reaction Ir(C2H4)2(acac)* → Ir(C2H4)(acac)* + C2H4* on Ir(211) precovered with 7.7 NH per nm², 1.82 nm² cell, acac: acetylacetonate / r²SCAN+rVV10//rev-vdW-DF2 (remark: the same calculation in rev-vdW-DF2 missed its lab check on clean surfaces' barriers; the barrier may be far too high, as the path may not begin at the reactant's lowest pose; it binds differently on the clean surface; the clean surface's value is doubtful) / transition-state energy relative to that on the clean surface, both referenced to the gas phase: 2.60 eV
reaction Ni(dmap)2* → Ni(CH3N(CH3)CHCH(CH3)O)(dmap)* + H* on Ni/Si-terminated NiSi(111) precovered with 2.6 Si per nm², 1.54 nm² cell, dmap: 1-dimethylamino-2-propoxide / RPBE//rev-vdW-DF2 (remark: the clean surface was searched harder than the layer; it binds differently on the clean surface) / transition-state energy relative to that on the clean surface, both referenced to the gas phase: 2.27 eV
reaction Ru(CH2CHCHCH2)(PhEt)* → Ru(CH2CHCHCH2)* + PhEt* on Ru(10-15) precovered with 5.9 NH per nm², 1.69 nm² cell, PhEt: ethylbenzene / RPBE//rev-vdW-DF2 (remark: the barrier may be far too high, as the path may not begin at the reactant's lowest pose; the layer rearranges into a higher form than its reference, and a lower one may exist; the search may have missed a lower arrangement of the layer; the clean surface's value is doubtful) / transition-state energy relative to that on the clean surface, both referenced to the gas phase: 2.44 eV
reaction Rh(acac)(cod)* → Rh(cod)* + acac* on Rh(111) precovered with 11.4 Al per nm², 1.57 nm² cell, acac: acetylacetonate, cod: 1,5-cyclooctadiene / rev-vdW-DF2 (remark: this method missed its lab check on clean surfaces' barriers; the layer has a lower arrangement that the search missed; the search may have missed a lower arrangement of the layer; it binds differently on the clean surface; the clean surface's value is doubtful) / transition-state energy relative to that on the clean surface, both referenced to the gas phase: -1.75 eV
decomposition of surface-bound CH3CH2I to surface-bound CH2CH2I and H on Mo(110) with 5.3 coadsorbed I atoms per nm², simulation cell of 1.12 nm² in the surface plane / RPBE//rev-vdW-DF2 (remark: the barrier may be too high, as the path starts above the reactants' lowest state; the clean surface's value is doubtful; the saddle is mainly another motion than the bond's breaking; further bonds break past the saddle) / transition-state energy relative to that on the clean surface, both referenced to the gas phase: 1.55 eV
reaction Ni(PF3)* → Ni* + PF3* on Ni-terminated δ-Ni2Si(100) (axes b < a < c) precovered with 1.9 PF3 per nm², simulation cell of 1.05 nm² in the surface plane / RPBE//rev-vdW-DF2 (remark: the clean surface's value is doubtful) / transition-state energy relative to that on the clean surface, both referenced to the gas phase: 0.36 eV